Computed values

Within r²SCAN+rVV10, the Ta (111)/GaGeTe (0001) interface is found to have a minimum distance across the interface d<sub>min</sub> of 2.75 angstrom and an interface dipole potential step ΔV of -0.65 eV. Within r²SCAN+rVV10 with HSE06 band edges, PbSe (110) grown on rhombohedral LaAlO<sub>3</sub> (11-20) is found to have a valence band offset (PbSe relative to LaAlO<sub>3</sub>) of 2.67 eV. Within r²SCAN+rVV10, the Nb (100)/Sr<sub>3</sub>SiO (010) interface is found to have a minimum distance across the interface d<sub>min</sub> of 2.15 angstrom and an interface dipole potential step ΔV of 1.80 eV. a largely disordered PtZr/a-HfSiO<sub>4</sub> stack was studied in r²SCAN (remark: a learned potential made the glass), where its Φ<sub>m</sub>,vac (separated metal slab) equals 3.468 eV and its rigid work of separation equals 2.475 J m-2. Within r²SCAN+rVV10, Bi (0001) on Sc<sub>2</sub>Si<sub>2</sub>O<sub>7</sub> (110) (thortveitite structure) (remark: this method failed a lab check: a work of adhesion's change between two substrates) is found to have an ideal work of separation (W<sub>sep</sub>) of 0.27 J m-2, a W<sub>ad</sub> (capped at 2γ_metal) of 0.27 J m-2 and a wetting angle of 98 °. Within r²SCAN, a film of Dy on 3C-SiC (100) is found to have an interface energy E<sub>int</sub> of 0.80 J m-2. a film of Lu<sub>5</sub>Si<sub>3</sub> on Si (100), with segregated Bi was studied in r²SCAN with HSE06 band edges (remark: this method failed its lab check), where its Φ<sub>Bn</sub> equals 0.19 eV and its Φ<sub>Bp</sub> equals 0.93 eV. Within r²SCAN+rVV10 with HSE06 band edges, P4/mmm NbRu(111) on Pmna PdP2O6(210) (remark: this method failed a lab check: a barrier's change between two metals on one substrate) is found to have a Φ<sub>Bn</sub> of 3.08 eV and a Φ<sub>Bp</sub> of 0.87 eV. Within r²SCAN+rVV10, the Y<sub>2</sub>O<sub>3</sub> (110)/Pt (110) interface (remark: this method missed its lab check) is found to have a film's out-of-plane static permittivity of 12.5. Within r²SCAN+rVV10, P3221 SiO2(10-10) on Fm-3m Rh(111) (remark: this method missed its lab check) is found to have a film's out-of-plane static permittivity of 4.60. In0.9375Ga0.0625As0.1875P0.8125/InP on InP(001) was studied in HSE06 with spin–orbit coupling, where its conduction band offset (InP relative to In<sub>0.9375</sub>Ga<sub>0.0625</sub>As<sub>0.1875</sub>P<sub>0.8125</sub>) equals 0.081 eV, its valence band offset (In<sub>0.9375</sub>Ga<sub>0.0625</sub>As<sub>0.1875</sub>P<sub>0.8125</sub> relative to InP) equals 0.111 eV, its computed bandgap of In<sub>0.9375</sub>Ga<sub>0.0625</sub>As<sub>0.1875</sub>P<sub>0.8125</sub> equals 1.192 eV and its computed bandgap of InP equals 1.384 eV. a crystalline CdTi/a-Al<sub>2</sub>O<sub>3</sub> stack, interfacial oxygen 2 nm⁻² was studied in r²SCAN (remark: a learned potential made the glass; this method failed its lab check), where its effective workfunction Φ<sub>eff</sub> equals 3.879 eV. Within r²SCAN+rVV10, Pm-3m LaMg(111) on R-3 ZnSnF6(01-12) (remark: this method failed a lab check: work of separation) is found to have a separation work of 3.44 J m-2. cubic CdSe (100) grown on cubic CdS (100), coincidence cell 2 was studied in r²SCAN+rVV10 with HSE06 band edges, where its valence band offset (CdSe relative to CdS) equals 0.57 eV. a Co/a-HfO<sub>2</sub> stack was studied in r²SCAN (remark: a learned potential made the glass; this method failed a lab check: effective work function on HfO₂), where its effective workfunction Φ<sub>eff</sub> equals 4.295 eV. Within r²SCAN+rVV10, P4/mmm FePd(101) on C2/c Ta2O5(100) (remark: this method failed a lab check: work of separation) is found to have a separation work of 1.30 J m-2. the junction between Ga<sub>0.0625</sub>Al<sub>0.9375</sub>N and Ga<sub>0.375</sub>Al<sub>0.625</sub>N, pseudomorphic on GaN(0001) was studied in HSE06 with spin–orbit coupling, where its conduction band offset (Ga0.375Al0.625N relative to Ga0.0625Al0.9375N) equals -0.479 eV, its computed bandgap of Ga0.0625Al0.9375N equals 4.930 eV and its computed bandgap of Ga0.375Al0.625N equals 4.310 eV. Within r²SCAN+rVV10, the SiO<sub>2</sub> (101) [P4<sub>1</sub>2<sub>1</sub>2]/hexagonal Co (0001) interface (remark: an idealized interface; this method failed its lab check) is found to have a relaxed-ion A/C of the interface of -2.5 m²/F and an interface contribution to EOT (relaxed ions) of -0.9 angstrom. the YAlO<sub>3</sub> (001)/NiSi<sub>2</sub> (110) interface was studied in r²SCAN+rVV10 (remark: an idealized interface; this method failed its lab check), where its relaxed-ion A/C of the interface equals -0.3 m²/F and its interface contribution to EOT (relaxed ions) equals -0.1 angstrom. Within r²SCAN+rVV10, Ir (001) on LaScO<sub>3</sub> (001) (orthorhombic perovskite structure) is found to have a metal–substrate distance of 1.99 angstrom. Pm-3m FeRh(110) on Im-3 IrP3(110) was studied in r²SCAN+rVV10, where its minimum distance across the interface d<sub>min</sub> equals 2.27 angstrom and its interface dipole potential step ΔV equals 0.58 eV. Within r²SCAN+rVV10, Ca (111) on PbF<sub>2</sub> (111) (fluorite structure) (remark: the interface didn't stay intact) is found to have a metal–substrate distance of -2.65 angstrom. Within r²SCAN+rVV10, the ScAlN<sub>2</sub> (100) [wurtzite (11-20)]/Sb<sub>2</sub>AsS<sub>2</sub> (20-1) interface is found to have a separation work of 1.02 J m-2, a minimum distance across the interface d<sub>min</sub> of 2.12 angstrom and an interface dipole potential step ΔV of -1.64 eV. Within r²SCAN+rVV10, Ta (110) on Pd<sub>2</sub>Si (10−11) (Fe2P structure) (remark: this method failed its lab check) is found to have an ideal work of separation (W<sub>sep</sub>) of 3.77 J m-2, a W<sub>ad</sub> (capped at 2γ_metal) of 3.77 J m-2 and a wetting angle of 71 °.